First-principles data

Formula; Theory; Remark; log10 kf(200 °C) in s⁻¹; log10 kf(300 °C) in s⁻¹; log10 kf(400 °C) in s⁻¹; log10 of the reverse rate constant in s⁻¹ at 300 °C, per site at unit coverages
the reaction CH3CH* → CH3* + CH* on Mo(321); harmonic transition-state theory on rev-vdW-DF2; this method missed its lab check on barriers; 4.9; 6.4; 7.4; -2.5
the reaction Ru(PF2)(PF3)2* → Ru(PF2)(PF3)* + PF3* on Ru(0001); harmonic transition-state theory on optB88-vdW//rev-vdW-DF2; "the same calculation in rev-vdW-DF2 missed its lab check on barriers; an earlier saddle may be higher"; 8.6; 9.3; 9.8; 7.5
surface decomposition of Rh(CH2CHCH2)* to Rh* + CH2CHCH2* over Rh(211); harmonic transition-state theory on optB88-vdW//rev-vdW-DF2; "the same calculation in rev-vdW-DF2 missed its lab check on barriers; no saddle was found on the path"; 13.0; 13.1; 13.1; 11.6